First-principles data

## Cl solute at the Σ9 (114)[1-10] STGB in fcc Cu, substitutional at Cu site, 0.92 solute atoms/nm²
LAK + Landauer transport results
remark: the same calculation in r2SCAN missed its lab check on pure metals' clean boundaries; a lower structure may exist; may not be converged; the boundary changed form in its last relaxation
impurity-induced excess boundary resistance (resistance × area): 0.131 fΩ m²
area-normalized resistance: 0.253 fΩ m²
average electron reflection coefficient: 22.2 %
G/A (Landauer): 0.8783 ×10¹⁵ S/m²

## W (space group Im-3m, #229), isolated [111] nanowire with a diameter of 0.94 nm, made, 12 atoms/cell, 300 K, I ∥ wire axis, site-projected within atomic spheres
r²SCAN results
fraction of the ballistic conductance carried by undercoordinated atoms: 91.0 %

## adsorbed SiF3 on Si-terminated NiSi2(111)
rev-vdW-DF2 results
remark: this method missed its lab check
E_f [HF(g)/SiH4(g)/H2(g) reference]: -4.41 eV

## amorphous SiO2 with 4.1 OH per nm², etch step (*O)2Si(OH)2 + HF(g) → (*O)SiF(OH)2 + *OH (HF breaking the Si-O back bond), at a site where one Si atom starts bonded to O at 1.60, O at 1.63, O at 1.64, O at 1.64 Å, 1.45 nm² cell
rev-vdW-DF2//r²SCAN+rVV10 results
remark: not checked against measurements; one patch of a glass that a learned potential made; one site of one small amorphous model; the surface is metastable, as it has a lower form
E_ads of the reactant prior to reaction (more negative = stronger binding): -0.58 eV

## Si–N bond cleavage by aqueous OH⁻ in the silicon nitride cluster model Si(NHSiH3)(NH2)2-NH2, 3 additional explicit water molecules, 1 M etchant, associative mechanism
ωB97M-V/SMD//B3LYP-D4 results
remark: this method missed its lab check; in ωB97M-V/SMD it lies below a neighboring minimum, so is no barrier from that side
Gibbs free energy of TS3 (Si-N bond cleavage) relative to the separated reactants at 25 °C: 18.2 kJ mol⁻¹

## the gas-phase dissociative electron attachment e⁻ + RuH(PF3)4 → Ru(PF3)4 + H⁻
B2GP-PLYP-D3(BJ)//ωB97X-D3(BJ) results
remark: not checked against measurements
0 K thermochemical limit for the reaction: 2.08 eV

## water-induced Si-C bond scission in the Si(OH)3-CH2SiH3 cluster model of SiC or SiCO in aqueous solution, model with 2 extra explicit waters, reacting directly in pure water without forming an adduct
DLPNO-CCSD(T)/CBS//B3LYP-D4 plus ωB97M-V/SMD solvation results
remark: this method missed its lab check
Gibbs energy change ΔG for forming the prereaction complex from the separated reactants at 25 °C: 16.6 kJ mol⁻¹
Gibbs energy of the transition state relative to the separated reactants (Si-O forms, Si-C breaks and H transfer, 25 °C): 202.6 kJ/mol
ΔGPC relative to isolated reactants (T = 25 °C): -67.6 kJ mol⁻¹

## HfN (space group Fm-3m), randomly placed Al atoms on Hf sites, 12.0 per 100 lattice sites, or 24% of the Hf sites
r²SCAN on PBEsol geometries results
Fermi-level DOS per atom: 0.22 states/(eV atom)

## H:Ge(001)-2×1, band of the Ge-H stretch of GeH bonded to two Ge (one mode per cell) at the reacting site after the step H* + H* → H2(g) (with both atoms from the first of two neighbouring top atoms that aren't dimerised (GeH-H and GeH-H); each site atom also has an outer H), A_cell = 2.6 nm²
rev-vdW-DF2 results
remark: not checked against measurements; the product may have lower forms
IR band intensity per simulation cell (electric field along the surface normal): 23 km/mol

## 3C-SiC (space group F-43m), interstitial Li, in the lowest form on its migration path
HSE06 results
remark: not checked against measurements
relaxation volume (charge state +1, electron reservoir at the VBM): 4.6 Å^3
relaxation volume of the defect with charge +1, electron chemical potential at the CBM: 4.2 Å^3

## gas-phase electron–InHCl2 collision process yielding the InHCl⁺ fragment ion, a neutral Cl atom and 2 free electrons
ωB97M-V//ωB97X-D3(BJ) results
remark: not checked against measurements
0 K thermochemical limit for the reaction: 11.31 eV

## glassy InGaZnO4, O atom (neighbours Ga at 1.83 Å (which has 4 O), In at 2.11 Å (6 O), In at 2.18 Å (6 O), In at 2.27 Å (6 O)), quenched sample no. 5, free of defects, convolved with a 1 eV broadening function, energies calibrated on the observed peak of ZnO
r²SCAN with a full core hole results
remark: such values missed their lab check; a learned potential made the glass
leading-edge position of the O K-edge XAS at σ_abs = 0.25 Mb: 532.52 eV
center of gravity of the O K-edge absorption from 528 to 548 eV: 538.67 eV
O K-edge XAS peak position (1st of 2 peaks): 533.9 eV
absorption peak position E_peak at the O K edge (peak 2 of 2): 538.1 eV

## TiO2 with an amorphous structure, one H2 molecule
r²SCAN+rVV10 results
remark: not checked against measurements; a learned potential made the glass
E_sol (most stable site, vs. free gas, < 0 if bound, median of 5 cells): 0.12 eV
incorporation energy with zero-point correction at the most stable site (from the free gas, negative if exothermic, median over 5 cells): 0.25 eV

## Ir/Ag(111) (single adatom)
r²SCAN+rVV10 results
distance to the closest Ag atom at the energetically most favorable site: 2.62 angstrom
perpendicular height over the clean surface's highest atom, in the most favorable site: 1.92 angstrom
Bader charge at the most stable site: -0.24 e
adatom local spin magnetic moment, magnitude, by Hirshfeld analysis at the energetically most favorable site: 1.66 μB
hcp−fcc hollow-site energy difference: 0.013 eV

## Br-substituted bixbyite In2O3(111) (initially bare, 1.7 O nm⁻² replaced, 2 Br for each), A = 1.78 nm² per surface cell
RPBE//r²SCAN+rVV10 results
vacuum level offset between the modified and unmodified surfaces (modified minus unmodified), referenced to the bulk-like region of the slab: 0.51 eV

## the fcc Rh(111) / C11b WSi2(110) junction, listed from the bottom up, matched at 3:1 surface cells, strained by up to 1.7%, close-packed rows parallel
r²SCAN results
remark: an idealized interface
interlayer distance, lower Rh to upper WSi2: 2.12 angstrom
shortest Rh-Si distance between the lower Rh and the upper WSi2: 2.33 angstrom
shortest Rh-W distance between the lower Rh and the upper WSi2: 2.65 angstrom